Simulation summary

Q: What does DFT (PBEsol) give for the (10-10) surface of CuMn (space group R-3m) (thickness t = 4.2 Å) (remark: doubtful)?
A: The work function Φ is 4.72 eV.

Task: estimate the BLYP result for the (100) surface of GaBi (space group P4/nmm) (9.3 Å film).
Answer: work function Φ 3.82 eV

Task: estimate the DFT (PBE) result for the (001) surface of Hg2As3I (space group C2/c) (thickness t = 16.6 Å).
Answer: work function Φ 4.38 eV

Q: What does DFT (PBE) give for the (010) surface of Hf2TiMoC4 (space group C2/m) (4.7 Å film)?
A: The work function Φ is 3.79 eV.

Task: estimate the AM05 result for the (010) surface of ordered Ta0.5Nb0.5 (space group Cmme) (thickness t = 9.4 Å).
Answer: work function Φ 4.30 eV

Q: What does DFT-LDA give for the Au_{Fe} defect in a sheet of iron(II) sulfide (FeS) (25% Au doping)?
A: The work function Φ is 4.68 eV.

Task: estimate the DFT-LDA result for the (001) surface of LaMnSi2 (space group Cmcm) (10.0 Å film).
Answer: work function Φ 3.91 eV

Q: What does SCAN give for the (001) surface of B20 iron monosilicide (thickness t = 4.4 Å) (remark: doubtful)?
A: The work function Φ is 4.75 eV.

Task: estimate the DFT-LDA result for the (100) surface of SnFeMn2 (space group Ama2) (thickness t = 4.2 Å).
Answer: work function Φ 4.77 eV

Q: What does DFT (PBE) give for the (10-10) surface of BaTaS3 (space group P63/mmc) (17.7 Å film)?
A: The work function Φ is 2.88 eV.

Task: estimate the DFT (PBE) result for the (110) surface of PdCoFe2 (space group P4/mmm) (thickness t = 7.8 Å).
Answer: work function Φ 4.63 eV

Task: estimate the DFT-LDA result for the (110) surface of CaAu2Cd (space group Fm-3m) (9.7 Å film).
Answer: work function Φ 3.75 eV

Task: estimate the DFT-LDA result for the (11-20) surface of γ-MoC (space group P-6m2) (4.4 Å film).
Answer: work function Φ 4.54 eV
Experimentally, MoC (phase not stated) has a work function of 3.8 eV.

Task: estimate the DFT (PBE) result for the (110) surface of ZrTiCu2 (space group P4/mmm) (6.7 Å film).
Answer: work function Φ 3.88 eV

Q: What does r2SCAN meta-GGA give for a (001) surface slab of BiSn (approx. thickness 10 Å, Ga instead of the outermost Sn)?
A: The work function Φ is 4.24 eV.

Task: estimate the DFT (PBE) result for the (001) surface of AgSr2O4 (space group I4/mmm) (thickness t = 18.7 Å).
Answer: work function Φ 4.10 eV